DFT results

hybrid DFT (HSE06) gives CsKPdBr$_{4}$ in No. 47 (remark: doubtful: it includes the strain energy of another functional's geometry) a mixing enthalpy with respect to P4/mmm K$_{2}$PdBr$_{4}$ and P4/mmm Cs$_{2}$PdBr$_{4}$ of 4.633 meV per atom.